r²SCAN predicts that the asymmetric 61.9° grain boundary (1 -5 5)/(-7 -1 1) (Σ17) in fluorite PtAl2 (remark: may depend on the cell's size) has an excess volume per area of -0.33 Å, a shortest Al-Al distance of 2.66 Å, a shortest Al-Pt distance of 2.43 Å and a shortest Pt-Pt distance of 2.98 Å.
HSE06 gives interstitial Ir in 4H-SiC (P63mc) (in its lowest form at each charge) (remark: not checked against measurements) a change in formation energy at a hydrostatic volume change of -1.5% (charge 0) of 464 meV, a change in formation energy at a hydrostatic volume change of +1.5% (charge 0) of -447 meV, a change in formation energy at +2% biaxial strain in the (001) plane (charge 0) of -1152 meV, a change in formation energy at -1% strain under uniaxial stress along [100] in the most favourable orientation (charge 0) of 184 meV and a change in formation energy at +1% strain under uniaxial stress along [100] in the most favourable orientation (charge 0) of -276 meV.
rev-vdW-DF2 predicts that the clean AlN(10-10) surface with an adsorbed Pt_6 cluster (lowest form found, unreacted with the surface) (remark: the same calculation in r2SCAN+rVV10 missed its lab check; a larger cell may hold a lower, longer shape) has a binding energy per atom against isolated adatoms (positive if bound) of 0.83 eV, an energy to detach one atom as an isolated adatom of 1.30 eV, an energy per atom relative to the bulk metal of 0.86 eV, an energy to split into adsorbed clusters of 4 and 2 atoms of 1.99 eV and an energy to split into adsorbed clusters of 3 and 3 atoms of 2.15 eV.
LAK ΔSCF on r2SCAN geometries gives an O atom (bonded to 4 Hf at 2.13 to 2.37 Å; 2.0 Å from the defect's centre; 4.5 Å into the monoclinic HfO2(010) from the electrode's outer plane) at an O vacancy (4.4 Å into the monoclinic HfO2(010) from the electrode's outer plane) in a stack of stack of HfO2 (monoclinic, (010) orientation) between TiN(001) electrodes with its oxygen content raised by 7.5 atoms/nm² (remark: atoms' shifts narrowly missed their lab check; one small model of the interface; the shift's zero is unsure by a few tenths of an eV) a core-level O 1s binding-energy shift (relative to the mean line 3 to 5.5 Å from the metal in the monoclinic HfO2(010) without the defect) of 0.88 eV.
DD-RSH-CAM predicts that P on S's site in 2H-WS2 (P63/mmc) (remark: may be too deep; this method missed its lab check) has a transition level above valence band (0/-1) of 0.17 eV and a transition level below conduction band (0/-1) of 1.45 eV.
rev-vdW-DF2 predicts that CoI on Co/Si-terminated CoSi(100) has a net Bader charge on the adsorbate of -0.46 e, a work function change on adsorption (one adsorbate per 1.17 nm²) of 0.09 eV and a highest harmonic wavenumber of the adsorbate of 267 cm-1.
ωB97M-V//ωB97X-D3(BJ) predicts that gaseous GeMe(NMe2) (name: (dimethylamido)(methyl)germanium) (remark: not checked against measurements) has a vertical ionization energy of 8.25 eV, an adiabatic ionization energy of 7.86 eV, an adiabatic electron affinity of 0.04 eV and an anion vertical detachment energy of 0.37 eV.
PBEsol predicts that the Li-Ir-In compound Li2IrIn (F-43m) (remark: not checked against measurements) has a Fermi surface area summed over both spins of 26.9 Å⁻², a mean Fermi velocity of 8.52 ×10⁵ m/s and a density of states at the Fermi level of 0.306 states/(eV atom).
DD-PBE0 on HSE06 geometries predicts that an In-site vacancy in bixbyite In2O3 (Ia-3) (charge +2, spin 3/2, on the In site with 6 O at a mean 2.19 Å, about C2 symmetry, nucleus: In with 6 O at 2.15 to 2.24 Å, 4.79 Å from the atom with the most spin) (remark: a lower, rearranged state exists; the state is in doubt; the ground state is unsure) has a net spin on the atom (in its Voronoi cell) of 0.000 electrons.
PBE0-D3(BJ) gives the gas-phase reaction Hf(MeCp)(NH2)3 → Hf(MeCp)(NH2)2 + NH2 a Hf-N distance to the leaving ligand in the reactant of 2.040 Å, a total Wiberg-Mayer bond order to the leaving ligand of 1.03, a relaxed force constant of the bond that breaks of 301 N/m, a Bader charge on the leaving ligand in the reactant of -0.62 e and an electronic dissociation energy to unrelaxed fragments of 451 kJ/mol.
rev-vdW-DF2 predicts that the (101) surface plane of Al-Ta compound Al3Ta (I4/mmm) (outer planes as cut: Al/Al/Al/Ta at depths of 0.0/0.9/1.8/2.6 Å, axes: 3.8 × 3.8 × 8.6 Å) (remark: not checked against measurements) has a surface energy (at mid-range chemical potentials) of 1.7 J/m2, a surface energy (Al-poor limit) of 2.0 J/m2 and a surface energy (Al-rich limit) of 1.5 J/m2.
ωB97M-V//ωB97X-D3(BJ) predicts that gaseous Zn(SiH3)2 (name: bis(silyl)zinc) has a Si 3p share of the orbital emptied by vertical ionization of 72 %, a Si 3s share of the orbital emptied by vertical ionization of 10 %, a H 1s share of the orbital emptied by vertical ionization of 8 %, a share of the orbital emptied by vertical ionization that lies outside the free atoms' occupied shells of 10 % and a root-mean-square radius of the orbital emptied by vertical ionization of 2.4 Å.